Computed values

formula & theory & energy per unit interface area [J m⁻²] \\
\hline
AlGaSb$_{2}$(110) with an erbium monosilicide overlayer & r2SCAN meta-GGA & 0.29 \\